First-principles data

r²SCAN+rVV10 run on initially bare W(110), after adsorbing 4.7 F per nm², 0.85 nm² cell finished: avg. Bader partial charge, added F on 3 W = -0.74 e, mean F-W bond distance for added F coordinated to 3 W = 2.256 angstrom
RPBE on rescaled rev-vdW-DF2 geometries run on Ru(0001) with one Ru atom 2.1 Å below the surface replaced by Ge (remark: the same calculation in rev-vdW-DF2 missed its lab check on pure metals) finished: E_f(Ge_Ru) with respect to solid Ge and Ru = 0.15 eV, ΔE_seg (this site minus the equivalent site at 4.2 Å depth) = -0.13 eV
DFT-PBEsol run on 4H-SiC, Ru_i center, in the lowest-energy configuration along its migration path (remark: a rival form or path lies close; not checked against measurements) finished: relaxation volume in charge state +2 with the Fermi level at the valence band maximum = 11.2 Å3, Ω_rel for q = +2 with EF at the conduction-band minimum = 11.6 Å3
hybrid DFT (HSE06) run on 2H-WSe2, I_Se center (remark: this method missed its lab check) finished: (+/0) thermodynamic transition level above the valence band edge = 1.23 eV, (+/0) thermodynamic transition level below the conduction band edge = 0.29 eV
CCSD(T)//ωB97X-D3(BJ) run on the gas-phase dissociative ionization e⁻ + InMeCl2 → InCl2 + CH3⁺ + 2 e⁻ (remark: not checked against measurements) finished: Eth (thermochemical, 0 K) = 12.50 eV
PBE0-D3(BJ) run on gaseous CrO finished: dipole moment = 4.11 D, HOMO eigenvalue = -6.02 eV, computed ΔE_HOMO-LUMO = 3.18 eV, E_ZPE = 5.3 kJ/mol, S° at T = 298 K = 238 J/(mol K), harmonic frequency of the mode with the highest IR intensity = 880 cm^-1
PBE0-D3(BJ) run on gas-phase reaction Ge2H6 + H2O → GeH3(OH) + GeH4 (remark: not checked against measurements) finished: ΔH_298K for the reaction = 21.4 kJ/mol, entropy change of the reaction at 298 K and 1 bar = 2 J/(mol K)
RPBE run on Σ13 (431)[-111] symmetric tilt grain boundary in fluorite NiSi2 (remark: not checked against measurements) finished: W_sep = 1.29 J/m^2